Computed values

| Compound | Case | Theory | Remark | Result |
|---|---|---|---|---|
| clean Ru(0001) | reaction Ta(NtBu)(NMe2)3 → Ta(NtBu)(NMe2)2* + NMe2* (Ta(NtBu)(NMe2)3 = (tert-butylimido)tris(dimethylamido)tantalum), in-plane cell area 1.01 nm², pressure of the gas 10 Pa | transition-state theory on optB88-vdW//r2SCAN+rVV10 | r2SCAN+rVV10 missed its lab check on sticking probabilities; crowded by its periodic images; the product can fall back, so it assumes a further step that takes 1 s | log10 of the net turnover frequency in s⁻¹ at 150 °C, neglecting competing reactions 4.1; log10 of the net turnover frequency in s⁻¹ at 250 °C, neglecting competing reactions 3.8; log10 of the net turnover frequency in s⁻¹ at 350 °C, neglecting competing reactions 3.5; log10 of the net turnover frequency in s⁻¹ at 450 °C, neglecting competing reactions 3.2 |
| SiOCH model surface of methylated a-SiO2 (2.8 Si-CH3/nm², 1.4 OH/nm²) | reaction O-H* + Ru(tmm)(CO)3 → O-Ru(CO)3(tmm·H)* (Ru(tmm)(CO)3 = tricarbonyl(trimethylenemethane)ruthenium) at a full inhibitor layer of tris(dimethylamino)(methyl)silane (bound by SiMe(NMe2)3 + H* → SiC5H15N2* + C2H7N; 0.7 per nm²), in-plane cell area 1.45 nm², pressure of the gas 10 Pa | transition-state theory on r2SCAN+rVV10 | not checked against measurements; one patch of a glass that a learned potential made; the product can fall back, so it assumes a further step that takes 1 s; the slab may have a lower form; with estimated vibrations | log10 of the net turnover frequency in s⁻¹ at 150 °C, neglecting competing reactions -18.6; log10 of the net turnover frequency in s⁻¹ at 250 °C, neglecting competing reactions -17.7; log10 of the net turnover frequency in s⁻¹ at 350 °C, neglecting competing reactions -17.1 |
| clean Cu(111) | reaction SiMe2(tBu)(NMe2) → C8H20NSi* + H* (by C-H scission; SiMe2(tBu)(NMe2) = (tert-butyl)(dimethylamino)dimethylsilane), in-plane cell area 0.88 nm², pressure of the gas 10 Pa | transition-state theory on optB88-vdW//r2SCAN+rVV10 | r2SCAN+rVV10 missed its lab check on sticking probabilities; assumes that the H is carried off | log10 of the net turnover frequency in s⁻¹ at 150 °C, neglecting competing reactions -2.1; log10 of the net turnover frequency in s⁻¹ at 250 °C, neglecting competing reactions -2.1; log10 of the net turnover frequency in s⁻¹ at 350 °C, neglecting competing reactions -2.0; log10 of the net turnover frequency in s⁻¹ at 450 °C, neglecting competing reactions -1.9 |
| amorphous Al2O3 with 7.2 OH per nm² | reaction O-H* + InMe3 → O-InMe2* + CH4 (InMe3 = trimethylindium), 1.11 nm² cell, gas at 10 Pa | transition-state theory on rev-vdW-DF2//r2SCAN+rVV10 | this method missed its lab check on sticking probabilities; includes a surface proton's move; one patch of a glass that a learned potential made; the slab has a lower form; with estimated vibrations | log10 of the net turnover frequency in s⁻¹ at 150 °C, neglecting competing reactions 4.3; log10 of the net turnover frequency in s⁻¹ at 250 °C, neglecting competing reactions 4.2; log10 of the net turnover frequency in s⁻¹ at 350 °C, neglecting competing reactions 4.1; log10 of the net turnover frequency in s⁻¹ at 450 °C, neglecting competing reactions 3.8 |
| a-Si3N4 with 4.3 NH2/nm² and 4.3 NH/nm² | reaction N-H* + SiH3(NSi2H6) → N-SiH3* + disilazane, in-plane cell area 1.16 nm², pressure of the gas 10 Pa | transition-state theory on HSE06-D3(BJ)//r2SCAN+rVV10 | r2SCAN+rVV10 missed its lab check on sticking probabilities; its edge-sharing tetrahedra may be unusually reactive; one patch of a glass that a learned potential made; the slab has a lower form; with estimated vibrations | log10 of the net turnover frequency in s⁻¹ at 150 °C, neglecting competing reactions -2.3; log10 of the net turnover frequency in s⁻¹ at 250 °C, neglecting competing reactions -2.1; log10 of the net turnover frequency in s⁻¹ at 350 °C, neglecting competing reactions -2.0; log10 of the net turnover frequency in s⁻¹ at 450 °C, neglecting competing reactions -1.9 |
| clean W(110) | reaction [C2H3O2]* + MoF6 → F* + [C2H3O2]MoF5* at a full inhibitor layer of acetic acid (bound by AcOH → C2H3O2* + ½ H2; 7.4 per nm²), less one molecule per cell,, in-plane cell area 1.48 nm², pressure of the gas 10 Pa | transition-state theory on r2SCAN+rVV10 | not checked against measurements; each molecule is taken to wait as the bound ion; from a constrained structure, not a true saddle; its electronic state is in doubt; the adsorbed precursor is ionized, so this holds only at about one per cell; the final products' energy is unknown; with estimated vibrations | log10 of the net turnover frequency in s⁻¹ at 250 °C, neglecting competing reactions -14.1; log10 of the net turnover frequency in s⁻¹ at 400 °C, neglecting competing reactions -8.3; log10 of the net turnover frequency in s⁻¹ at 550 °C, neglecting competing reactions -4.8 |